Within B3LYP-D4/C-PCM, the third transition state in the aqueous cleavage of the Si-Si bond of Si(OH)2-Si on an edge of a ten-atom cage cut from silicon and capped with H, as on a (100) face (a cluster model of silicon) by OH⁻ with N(CH3)4⁺ (3 further explicit waters, etchant at 1 mol/L, its parts already together, associative path; at this point: H transfer) is found to have a Si-Si bond distance (bond to the leaving group) of 4.202 Å and an abs(ν_imag) of 1475 cm⁻¹.
the second transition state in the aqueous cleavage of the Si-Si bond of SiF3-SiH2OH (a cluster model of silicon) by OH⁻ (3 further explicit waters, etchant at 1 mol/L, associative path; at this point: Si-O forms, Si-Si breaks and H transfer) was studied in B3LYP-D4/C-PCM, where its Si-Si bond distance (bond to the leaving group) equals 3.055 Å, its abs(ν_imag) equals 125 cm⁻¹, its forming Si–O bond distance equals 1.743 Å and its entering group–reaction centre–leaving group angle equals 79 degrees.
Within B3LYP-D4/C-PCM, the intermediate in the aqueous oxidation of the Si-Si bond of Si(OH)3-Si(SiH3)2GeH3 (a cluster model of SiGe) by HO2⁻ (3 further explicit waters, etchant at 1 mol/L, multistep oxidation; at this point: adduct) is found to have a Si-Si bond distance (bond to the leaving group) of 2.384 Å.
the second transition state in the aqueous cleavage of the Si-Si bond of SiH(OSiH3)(SiH3)-SiH3 (a cluster model of silicon's native oxide) by HF2⁻ with NH4⁺ (3 further explicit waters, etchant at 1 mol/L, its parts already together, associative path; at this point: Si-Si breaks) was studied in B3LYP-D4/C-PCM, where its Si-Si bond distance (bond to the leaving group) equals 3.113 Å and its abs(ν_imag) equals 30 cm⁻¹.
Within B3LYP-D4/C-PCM, the second transition state in the aqueous oxidation of the Si-Si bond of SiH2F-SiH3 (a cluster model of silicon) by H2O2 with F⁻ (3 further explicit waters, etchant at 1 mol/L, its parts already together, multistep oxidation; at this point: Si-O forms, Si-Si breaks, O-O breaks and 2 H transfers) is found to have a Si-Si bond distance (bond to the leaving group) of 2.469 Å and an abs(ν_imag) of 409 cm⁻¹.
Within B3LYP-D4/C-PCM, the intermediate in the aqueous oxidation of the Si-Si bond of Si(OH)3-SiF3 (a cluster model of silicon) by peracetic acid (3 further explicit waters, etchant at 1 mol/L, multistep oxidation; at this point: with the bond whole) is found to have a Si-Si bond distance (bond to the leaving group) of 2.367 Å.
the first TS of aqueous HO2⁻-mediated Si-Si bond oxidation in the silicon model cluster SiH(SiH3)2-SiH3 (1 further explicit water, etchant at 1 mol/L, multistep oxidation; at this point: Si-O forms) was studied in B3LYP-D4/C-PCM, where its Si-Si bond distance (bond to the leaving group) equals 2.330 Å and its abs(ν_imag) equals 58 cm⁻¹.
Within B3LYP-D4/C-PCM, the second transition state in the aqueous cleavage of the Si-Si bond of Si(SiH3)(OH)2-SiH3 (a cluster model of silicon) by HF (2 further explicit waters, etchant at 1 mol/L, associative path; at this point: Si-Si breaks and 2 H transfers) is found to have a Si-Si bond distance (bond to the leaving group) of 3.471 Å and an abs(ν_imag) of 55 cm⁻¹.